Computed values

We ran r2SCAN+rVV10 on a free-standing cubic (P-43m) HfO2(111) slab with 8 cation layers (adsorbate-free, no symmetry breaking allowed) (remark: not checked against measurements; keeps its phase only while its symmetry is held) and found that its specific surface energy (mean of both faces) is 1.5 J/m^2, its total energy relative to the bulk m-phase (P21/c) is 409.0 meV per cation, its E − E_min (E_min: lowest energy found for this film) is 19 meV per cation and its absolute value of the vacuum-level discontinuity across the film is 0.04 eV.